MgZn3Se4 [P-43m, #215], Mg-site Na / the study of a defect (r2SCAN, against HSE06's band edges, with one trapped carrier's self-interaction removed) / defect's formation energy in mid-gap, under the growth that favours it 0.58 eV
Y6VO12 [R-3, #148] / a search for hops corrected in HSE06 (with a learned potential, which alone relaxed some or all structures) (remark: here with no correction for the supercell's size) / migration barrier for interstitial Cu along the easiest path, by HSE06 1.911 eV
Cu2ZnSiTe2S2 [Fmm2, #42] / DFT (r2SCAN) / volume 22 Å³ per atom
CaLa2Bi2 [P4/mbm, #127] / DFT-PBEsol / shear modulus 32 GPa / Young's modulus 78 GPa
Ni2C6P2O9 [P-43m, #215] / an optimally tuned hybrid / calculated band gap 5.8 eV
Sr23NiNb4O32 [P1] / DFT (r2SCAN) / bulk modulus 86 GPa
NiRh2 [Immm] / DFT (r2SCAN) / density 11.40 g/cm³ / energy above competing phases 41 meV/atom / cohesive energy 5.14 eV/atom / states at Fermi level 1.39 per eV per atom
double perovskite Ba2NiMoO6 [Fm-3m, #225], (210) surface plane / r2SCAN+U / surface energy 1.1 J/m²
ZrTaO4 [P21/c, #14] / hybrid DFT (HSE06) / volume 12 Å³ per atom
half-Heusler ScNiSb [F-43m], elements: metals / DFT (r2SCAN) (remark: another defect is cheaper) / energy of the cheapest swap of two unlike atoms 6.48 eV
Ag2CdGeTe4 [I-4], (001) surface / r2SCAN+rVV10 (remark: may be polar) / surface energy 0.5 J/m²
YNiCu [Cmcm, #63], (010) surface plane, spin-restricted / DFT (r2SCAN) / work function 2.5 eV
Ti16Ni8P12O [Amm2, #38], spin-restricted / DFT (r2SCAN) / volume 13 Å³ per atom
LaTa2N4 [Cmcm, #63], (130) surface plane / DFT (r2SCAN) / surface energy 1.1 J/m²
CsIO3 [R3m, #160] / DFT (r2SCAN) / density 4.96 g/cm³ / energy above competing phases -84 meV/atom / cohesive energy 3.11 eV/atom; vs measured: CsIO3 (phase not stated): density 4.934 g/cm³ (293 K)
CdZn2Se3 [Imm2, #44] / hybrid DFT (HSE06) / calculated least direct gap 2.02 eV